Simulation summary

Task: estimate the r2SCAN result for Ca2Ni3PtSb4 (P-4m2).
Answer: plasma frequency 3.98 eV, rms Fermi velocity 4.87 ×10⁵ m/s, resistivity times mean free path 16.6 ×10⁻¹⁶ Ω m², lowest plasma frequency 3.47 eV, highest plasma frequency 4.21 eV and resistivity times mean free path along best axis 14.7 ×10⁻¹⁶ Ω m²

Task: estimate the r2SCAN result for Zr3NiIr2GaAl2 (Amm2).
Answer: plasma frequency 3.58 eV, rms Fermi velocity 4.49 ×10⁵ m/s, resistivity times mean free path 18.9 ×10⁻¹⁶ Ω m², lowest plasma frequency 1.67 eV, highest plasma frequency 5.70 eV and resistivity times mean free path along best axis 7.89 ×10⁻¹⁶ Ω m²

Task: estimate the r2SCAN result for In₃Ti₄Hf₂N₃ (C2/c).
Answer: plasma frequency 2.71 eV, rms Fermi velocity 2.97 ×10⁵ m/s, resistivity times mean free path 21.3 ×10⁻¹⁶ Ω m², lowest plasma frequency 2.64 eV, highest plasma frequency 2.76 eV and resistivity times mean free path along best axis 19.5 ×10⁻¹⁶ Ω m²

Task: estimate the r2SCAN result for GaCa (I4/mmm).
Answer: plasma frequency 3.65 eV, rms Fermi velocity 4.91 ×10⁵ m/s, resistivity times mean free path 19.1 ×10⁻¹⁶ Ω m², lowest plasma frequency 3.17 eV, highest plasma frequency 4.45 eV and resistivity times mean free path along best axis 12.8 ×10⁻¹⁶ Ω m²

Task: estimate the r2SCAN result for CuZr₈ (I4/mmm).
Answer: plasma frequency 2.90 eV, rms Fermi velocity 2.36 ×10⁵ m/s, resistivity times mean free path 15.3 ×10⁻¹⁶ Ω m², lowest plasma frequency 2.81 eV, highest plasma frequency 3.06 eV and resistivity times mean free path along best axis 13.3 ×10⁻¹⁶ Ω m²

Task: estimate the r2SCAN+U+rVV10 result for Fe₂AgI₆Cl₂ (P3̄).
Answer: plasma frequency 0.81 eV, rms Fermi velocity 1.57 ×10⁵ m/s, resistivity times mean free path 134 ×10⁻¹⁶ Ω m², lowest plasma frequency 0.45 eV, highest plasma frequency 0.94 eV and resistivity times mean free path along best axis 104 ×10⁻¹⁶ Ω m²

Task: estimate the r2SCAN result for Ti4Zn2In5 (P2/m).
Answer: plasma frequency 1.83 eV, rms Fermi velocity 2.84 ×10⁵ m/s, resistivity times mean free path 45.7 ×10⁻¹⁶ Ω m², lowest plasma frequency 1.38 eV, highest plasma frequency 2.38 eV and resistivity times mean free path along best axis 30.2 ×10⁻¹⁶ Ω m²

Task: estimate the r2SCAN result for In₄Mg₇Sr₃ (C2/m).
Answer: plasma frequency 3.41 eV, rms Fermi velocity 5.24 ×10⁵ m/s, resistivity times mean free path 23.3 ×10⁻¹⁶ Ω m², lowest plasma frequency 3.11 eV, highest plasma frequency 3.77 eV and resistivity times mean free path along best axis 18.5 ×10⁻¹⁶ Ω m²

Q: What does r2SCAN give for SnCu₂Li (P6₃/mmc)?
A: The plasma frequency is 6.05 eV, the rms Fermi velocity is 9.95 ×10⁵ m/s, the resistivity times mean free path is 13.6 ×10⁻¹⁶ Ω m², the lowest plasma frequency is 5.97 eV, the highest plasma frequency is 6.19 eV and the resistivity times mean free path along best axis is 13.0 ×10⁻¹⁶ Ω m².

Task: estimate the r2SCAN result for Ga₂Cu₄LaCa₂ (C2/m).
Answer: plasma frequency 3.53 eV, rms Fermi velocity 4.35 ×10⁵ m/s, resistivity times mean free path 19.0 ×10⁻¹⁶ Ω m², lowest plasma frequency 2.78 eV, highest plasma frequency 4.46 eV and resistivity times mean free path along best axis 13.5 ×10⁻¹⁶ Ω m²

Task: estimate the r2SCAN result for Heusler SnPd₂Tb.
Answer: plasma frequency 4.47 eV, rms Fermi velocity 5.53 ×10⁵ m/s and resistivity times mean free path 14.4 ×10⁻¹⁶ Ω m²

Q: What does r2SCAN give for Zr3Rh4Ge2Si2 (Immm)?
A: The plasma frequency is 3.12 eV, the rms Fermi velocity is 3.51 ×10⁵ m/s, the resistivity times mean free path is 20.5 ×10⁻¹⁶ Ω m², the lowest plasma frequency is 2.35 eV, the highest plasma frequency is 4.15 eV and the resistivity times mean free path along best axis is 12.9 ×10⁻¹⁶ Ω m².